Computed values

r2SCAN meta-GGA predicts that Ti substituting for Al at the Σ5 (310)[001] symmetric tilt grain boundary in θ-CuAl2 (1.1 solute atoms/nm²) (remark: may include another fault beside the boundary) has a nearest-neighbour Ti–Al spacing (minimum) of 2.71 Å, a nearest-neighbour Ti–Cu spacing (minimum) of 2.93 Å, a net atomic charge of the Ti solute from Bader analysis of 1.09 e and an increase in normal expansion over the pure, solute-free grain boundary of -0.02 Å. r2SCAN meta-GGA gives AlTi$_2$C (P6$_3$/mmc) (Mₙ₊₁AXₙ structure, (0001) plane sheared along [1-100], remaining stresses relaxed to zero) a shortest interatomic distance d(Ti–Al) at the highest stress for pairs that were neighbours before straining of 2.79 Å, a maximum Ti–Al bond length at peak stress (bonds as defined in the unstrained crystal) of 3.27 Å, a shortest interatomic distance d(Ti–C) at the highest stress for pairs that were neighbours before straining of 2.07 Å, a maximum Ti–C bond length at peak stress (bonds as defined in the unstrained crystal) of 2.12 Å, a minimum Al–Al distance at maximum stress among atoms that are neighbors in the unstrained crystal of 3.05 Å and a largest separation of initially neighboring aluminum atoms at the highest stress reached of 3.06 Å.